Simulation summary

| Compound | Space group | System | Functional | Remark | Result |
|---|---|---|---|---|---|
| FrTlCl3 | No. 148 | Rb_Fr, 1 out of 6 | hybrid DFT (HSE06) | doubtful | calculated maximum gap around the Fermi energy 2.292 eV |
| Mg2PbF6 | No. 162 | - | DFT-PBEsol | - | bulk elastic modulus 73 GPa |
| TiCu2 | P6/mmm | Nb substituting for Ti, 1 in 9 | DFT (LDA) | doubtful: it includes the strain energy of another functional's geometry | substitution energy 0.24 eV |
| Pt3Se4 | I41/amd | Ni substituting for Pt (6-fold site), 1 in 12 | DFT-PBEsol | - | cell parameter a 7.359 Å; cell length c 10.44 Å; average bond length at the dopant site (6 nearest neighbors) 2.416 Å; lattice volume change on a per-atom basis -1.397 % |
| Sr6Te3S2Se | C2 | - | rSCAN | doubtful: it includes the strain energy of another functional's geometry | mixing energy relative to Sr6S5Se and Sr6Te5Se in the C2/m structure 39.21 meV atom⁻¹ |
| Ga7P4Sb3 | No. 8 | Sb_P⁰ (site 3 of 4), 42-atom supercell, elemental reference states | SCAN+rVV10 | doubtful: it includes the strain energy of another functional's geometry | ΔEf 0.44 eV |
| Ta4W5 | No. 139 | - | BEEF-vdW | doubtful: it includes the strain energy of another functional's geometry | E_form -0.06 eV atom⁻¹ |
| HfSTe | P21/m | neutral Cu interstitial, 24-atom cell, from the pure elements | r2SCAN+D3(BJ)+SOC | doubtful: it includes the strain energy of another functional's geometry | ΔEf 0.95 eV |
| Ti5GeSb2 | No. 140 | - | DFT-PBEsol | - | C33 225.8 GPa; C44 49.48 GPa; isotropic Poisson ratio (VRH) 0.281; speed of sound (longitudinal, polycrystalline) 5.761 km s⁻¹; transverse elastic wave velocity in the polycrystal 3.181 km s⁻¹; θD from the mean sound velocity 409.7 K |
| La2Ir2Al3 | No. 12 | - | PET-OMAD-S (machine-learned potential) | - | volume per atom 20.4 Å^3/atom |
| CrP4 | - | (001) thin film, with a thickness of about 11 Å | hybrid DFT (HSE06) | doubtful | net magnetization 0.17 Bohr magnetons per atom |
| PtNiS4 | No. 10 | - | MACE-MPA-0 (machine-learned potential) | doubtful: it includes the strain energy of another functional's geometry | E_form -0.25 eV atom⁻¹ |